Simulation summary

Task: estimate the r2SCAN+U result for InGaCrF6 in C2.
Answer: band-gap shift per unit pressure -4.1 meV/GPa, calculated band-gap deformation potential dE_g/d ln V 0.12 eV, calculated dE_g^dir/d ln V 0.02 eV, d ln μ/d ln V of the magnetic moment μ 0.01 and hydrostatic bulk modulus 29.5 GPa